formula; system; method; remark; ⁷¹Ga quadrupole coupling constant (C_Q) [MHz]; electric-field-gradient (EFG) asymmetry η
a-InGaZnO4; "Ga atom (bonded to 4 O; 2.57 Å from the defect) at an O vacancy (charge +2; the missing O was bonded to 2 Ga and 1 Zn; nearest metals Zn at 1.6 Å, Ga at 2.3 Å, Ga at 2.3 Å, Ga at 2.6 Å and Ga at 3.2 Å)"; r2SCAN; "such values missed their lab check; a learned potential made the glass"; 26.0; 0.21